Calculated properties

* divanadium nitride (space group P-31m), O in an interstitial position, under 1 bar of O2, if no compound forms: r2SCAN+rVV10 on rescaled r2SCAN geometries (remark: not checked against measurements; beyond the dilute limit, so only a formal value) log10 of the oxygen solubility (atoms per host atom) at 100 °C 28.4, log10 of the oxygen solubility (atoms per host atom) at 400 °C 13.5, log10 of the oxygen solubility (atoms per host atom) at 800 °C 6.7
* columbium carbide (space group Fm-3m), O in an interstitial position, O takes a site of C and pushes that atom out, under 1 bar of O2, if no compound forms: RPBE on rescaled r2SCAN geometries (remark: not checked against measurements; the defect's cell may have distorted, which slightly raises its energy) log10 of the oxygen solubility (atoms per host atom) at 100 °C -28.0, log10 of the oxygen solubility (atoms per host atom) at 400 °C -16.9, log10 of the oxygen solubility (atoms per host atom) at 800 °C -11.7